Simulation summary

formula  case  functional  remark  net Ir growth per cycle (100 °C) [atoms/nm²]  net Ir growth per cycle (200 °C) [atoms/nm²]
thermal atomic layer deposition of Ir on Ir(100) from Ir(CH2CHCH2)(CO)3 and CH3OH, with Ir(CH2CHCH2)(CO)3 dosed first  doses: 10 Pa for 2 s then 100 Pa for 10 s, with 5 s purges  a mean-field microkinetic model on rev-vdW-DF2 (worse than guessing on published processes)  this model missed its lab check; the precursor already loosens a ligand as it lands; the model has no sink for the precursor's carbon, so any that stays limits growth; no growth of Ir, with solid C favoured; that may be false, as this functional puts deposition too far uphill  0.00  0.013